AM05 predicts that tantalum monosulfide in R-3m has a lowest optical phonon at the zone centre (negative if imaginary) of 121.8 cm⁻¹.
MACE-MPA-0 (machine-learned potential) gives Zr2Cu2Ag2InAl in P-4m2 a lowest optical phonon at the zone centre (negative if imaginary) of 29.18 cm⁻¹.
PBEsol predicts that Fe3Zn in P-6m2 has a lowest optical phonon at the zone centre (negative if imaginary) of 103.5 cm⁻¹.
PET-OMAD-S (machine-learned potential) gives SrPtBi2 in Cmmm a lowest optical phonon at the zone centre (negative if imaginary) of 49.59 cm⁻¹.
PBEsol gives Bi2N in I4_1/amd a lowest optical phonon at the zone centre (negative if imaginary) of -155.0 cm⁻¹.
PBEsol gives D019 MoIr3 a lowest optical phonon at the zone centre (negative if imaginary) of 105.3 cm⁻¹.
SevenNet-l3i5 (machine-learned potential) gives NiGaSn in F-43m a lowest optical phonon at the zone centre (negative if imaginary) of 125.5 cm⁻¹.
PBEsol predicts that Fr2NbSeBr5 in I4mm has a lowest optical phonon at the zone centre (negative if imaginary) of 34.70 cm⁻¹, a mean electronic relative permittivity of 4.264 and a long-wavelength refractive index (mean over directions) of 2.065.
HSE06 predicts that zinc(II) selenide in R3m (+2% biaxial strain in the (0001) plane) has a lowest optical phonon at the zone centre (negative if imaginary) of 45.16 cm⁻¹.
PET-OMAD-S (machine-learned potential) predicts that Cd4Cu4S7Se in P3m1 has a lowest optical phonon at the zone centre (negative if imaginary) of 16.36 cm⁻¹.
PET-OMat-S (machine-learned potential) gives La2CuZn in Pmm2 a lowest optical phonon at the zone centre (negative if imaginary) of 16.39 cm⁻¹.
PET-OMat-S (machine-learned potential) gives SnGe4C in I-4m2 (at 2 GPa) a lowest optical phonon at the zone centre (negative if imaginary) of 51.54 cm⁻¹.